monoanion [Sn(C2H4NO2)(OH)4]⁻ in water solution, octahedral, singlet, ligand bound by 1 amine N and 1 carboxyl O; ligand, in any protonation state: glycinate by ωB97M-V/SMD//B3LYP-D4 with no outer waters -> Sn partial atomic charge (IAO) 1.91 e, IAO charge on the glycinate ligand -0.49 e, average net charge per OH⁻ ligand from IAO population analysis -0.61 e, most positive IAO partial charge among the hydrogen atoms 0.383 e